Simulation summary

crystal & space group & case & functional & result \\
\hline
VMnAlC & P3m1 & P3m1-ordered, unlike-pair fraction 33% & DFT (PBE) & DOS near E$_{F}$ (about ±0.4 eV) 0.731 states/eV per atom; spin polarisation near the Fermi level 8.27 %; max. atomic spin moment m$_{s}$ 1.656 Bohr magnetons; E − E(P$\bar{6}$m2 ordering) 0.906 meV/atom \\
GaAlNAs & P3m1 & - & DFT (PBEsol) & DOS near E$_{F}$ (about ±0.2 eV) 0.136 states/eV per atom; ⟨v$_{F}$⟩ 4.192 10⁵ m/s \\